diamond cubic Si, Au_Si-F_i, charge 0, spin 1, about Cs symmetry, nucleus: Si with 4 Si at 2.34 to 2.36 Å, 3.73 Å from the atom with the most spin, mean of 2 alike
functional: r²SCAN on HSE06 geometries
remark: the ground state is unsure; the isotropic part lacks core polarization
²⁹Si isotropic hyperfine coupling constant: -17.4 MHz
A_dip(²⁹Si) (A∥ = A_iso + 2A_dip): -2.50 MHz